Computed values

formula, system, functional, remark, segregation energy from the film's middle (negative if favorable) [eV per Sr]
a free-standing (001) film of 6 cation layers cut from polar orthorhombic (Pca21) ZrO2, "polar axis c, 1×2 cell, with 2 × (OH⁻ added on the positive face and H⁺ added on the negative face), doped with 1 Sr for Zr and 1 O vacancy per 53 Å² cell, dopants in the outermost cation layer at the polarization's negative face", r²SCAN on r²SCAN+rVV10 geometries, the same calculation in r2SCAN+rVV10 missed its lab check, -1.492
unsupported 6-cation-layer Hf0.5Zr0.5O2 (-111) slab cleaved from the monoclinic P21/c phase, "Hf and Zr in alternate planes, bare, doped with 1 Sr for Hf and 1 O vacancy per 44 Å² cell, dopants in the second cation layer", LDA on r²SCAN+rVV10 geometries, the same calculation in r2SCAN+rVV10 missed its lab check; includes a move of the O vacancy to the surface, -0.926